First-principles data

When Sc2GeTe [R-3m] is calculated with r²SCAN, the Ge quadrupolar coupling magnitude is 0.757 MHz, the Ge NQR frequency ν$_{NQR}$ (highest line) is 0.126 MHz, the electric field gradient V$_{zz}$ at Te is 2.13 ×10²¹ V/m² and the Te-site field-gradient asymmetry parameter is 0.00.
We ran r2SCAN+rVV10 on K$_3$TaTeSe$_3$ [No. 160] and found that its Ta quadrupolar coupling magnitude is 250 MHz, its Ta NQR frequency ν$_{NQR}$ (highest line) is 53.5 MHz, its electric field gradient V$_{zz}$ at Te is 11.2 ×10²¹ V/m², its Te-site field-gradient asymmetry parameter is 0.00, its electric field gradient V$_{zz}$ at Se is 3.34 ×10²¹ V/m² and its Se-site field-gradient asymmetry parameter is 0.18.
We ran r²SCAN on LaPdAgSn$_2$ intermetallic [No. 129] and found that its Pd quadrupolar coupling magnitude is 18.6 MHz, its Pd NQR frequency ν$_{NQR}$ (highest line) is 5.58 MHz, its electric field gradient V$_{zz}$ at Ag is -3.44 ×10²¹ V/m² and its Ag-site field-gradient asymmetry parameter is 0.00.
When CsVP$_2$S$_7$ [No. 5] is calculated with r²SCAN, the V quadrupolar coupling magnitude is 9.51 MHz, the V NQR frequency ν$_{NQR}$ (highest line) is 2.03 MHz, the electric field gradient V$_{zz}$ at P is 3.20 ×10²¹ V/m² and the P-site field-gradient asymmetry parameter is 0.31.
We ran r²SCAN on BaMg$_2$RhZn intermetallic [No. 123] and found that its Mg quadrupolar coupling magnitude is 16.6 MHz, its Mg NQR frequency ν$_{NQR}$ (highest line) is 4.95 MHz, its electric field gradient V$_{zz}$ at Rh is -5.11 ×10²¹ V/m², its Rh-site field-gradient asymmetry parameter is 0.00, its electric field gradient V$_{zz}$ at Zn is -11.4 ×10²¹ V/m² and its Zn-site field-gradient asymmetry parameter is 0.00.
When Mg$_2$NbMoO$_6$ (magnesium niobium molybdenum oxide) [No. 146] is calculated with r2SCAN+U, the Mo quadrupolar coupling magnitude is 0.408 MHz and the Mo NQR frequency ν$_{NQR}$ (highest line) is 0.123 MHz.
When MgTaF$_6$ (magnesium tantalum fluoride) [No. 2] is calculated with r²SCAN, the Ta quadrupolar coupling magnitude is 1066 MHz and the Ta NQR frequency ν$_{NQR}$ (highest line) is 227 MHz.
We ran r2SCAN+U on BaCoTeO$_5$ [No. 15] and found that its Co quadrupolar coupling magnitude is 40.1 MHz, its Co NQR frequency ν$_{NQR}$ (highest line) is 8.58 MHz, its electric field gradient V$_{zz}$ at Te is 15.9 ×10²¹ V/m² and its Te-site field-gradient asymmetry parameter is 0.19.
When CuGaAl$_4$ intermetallic [No. 141] is calculated with r²SCAN, the Ga quadrupolar coupling magnitude is 0.701 MHz, the Ga NQR frequency ν$_{NQR}$ (highest line) is 0.351 MHz, the electric field gradient V$_{zz}$ at Al is -1.36 ×10²¹ V/m², the Al-site field-gradient asymmetry parameter is 0.90, the Al quadrupolar coupling magnitude is 4.81 MHz and the Al NQR frequency ν$_{NQR}$ (highest line) is 1.29 MHz.
When LuMn$_2$Si$_2$ (lutetium manganese silicide) [No. 139] is calculated with r²SCAN, the Mn quadrupolar coupling magnitude is 10.4 MHz, the Mn NQR frequency ν$_{NQR}$ (highest line) is 3.12 MHz, the electric field gradient V$_{zz}$ at Si is 1.26 ×10²¹ V/m² and the Si-site field-gradient asymmetry parameter is 0.00.
When CaMgAu$_6$ intermetallic [No. 25] is calculated with r²SCAN, the Mg quadrupolar coupling magnitude is 0.527 MHz and the Mg NQR frequency ν$_{NQR}$ (highest line) is 0.149 MHz.
When Ti2MoCo [P4/mmm] is calculated with r²SCAN, the Mo quadrupolar coupling magnitude is 2.04 MHz, the Mo NQR frequency ν$_{NQR}$ (highest line) is 0.612 MHz, the electric field gradient V$_{zz}$ at Co is -4.43 ×10²¹ V/m², the Co-site field-gradient asymmetry parameter is 0.00, the Co quadrupolar coupling magnitude is 45.0 MHz and the Co NQR frequency ν$_{NQR}$ (highest line) is 9.64 MHz.